Calculations on ordered Ga₀.₇₅Al₀.₂₅As₀.₅Sb₀.₅ (Pmm2) with HSE06 yield a longest distance from Al to its first shell of neighbours of 2.630 Å.
Calculations on AlCr₂Fe (Pmmm) (+1.2% (001) biaxial strain) with PBEsol (remark: doubtful) yield a longest distance from Al to its first shell of neighbours of 2.929 Å and a strain normal to the (001) plane of -0.798 %.
With r2SCAN, we obtain for ordered In₀.₂₅Al₀.₇₅Sb (Pmm2) (uniaxially strained by +0.8% along [100]) a longest distance from Al to its first shell of neighbours of 2.699 Å and a mean transverse strain of -0.202 %.
Calculations on Al4Te3SeAt4 (P1) (at 2 GPa) with HSE06+D3 yield a longest distance from Al to its first shell of neighbours of 2.657 Å and a change in volume of -14.68 %.